{"compound": "zinc-blende InP", "space_group": "F-43m", "system": "N on P's site next to O on P's site, charge 0, spin 1/2, about Cs symmetry, nucleus: P with 4 In at 2.56 Å, 6.55 Å from the atom with the most spin, mean of 2 alike", "method": "HSE06 hybrid DFT", "remark": "the isotropic part lacks core polarization", "principal ³¹P hyperfine value (smallest in size) [MHz]": 31.5, "principal ³¹P hyperfine value (middle in size) [MHz]": 32.1, "principal ³¹P hyperfine value (largest in size) [MHz]": 43.0}
{"compound": "cubic GaP", "system": "H_i-V_Ga associate, charge 0, spin 1, about C3v symmetry, nucleus: P with 4 Ga at 2.36 to 2.37 Å, 3.9 Å from the atom with the most spin, mean of 3 alike", "method": "HSE06 hybrid DFT", "remark": "the isotropic part lacks core polarization", "principal ³¹P hyperfine value (smallest in size) [MHz]": 3.25, "principal ³¹P hyperfine value (middle in size) [MHz]": 3.47, "principal ³¹P hyperfine value (largest in size) [MHz]": 22.0}
{"compound": "beta-Si3N4", "space_group": "P63/m", "system": "Mg on Si's site next to P on Si's site, charge +1, spin 1, about C1 symmetry, nucleus: P with 4 N at 1.57 to 1.69 Å, part of the defect, 3.58 Å from the atom with the most spin", "method": "HSE06 hybrid DFT", "remark": "the isotropic part lacks core polarization", "principal ³¹P hyperfine value (smallest in size) [MHz]": -1.76, "principal ³¹P hyperfine value (middle in size) [MHz]": -3.10, "principal ³¹P hyperfine value (largest in size) [MHz]": -3.26}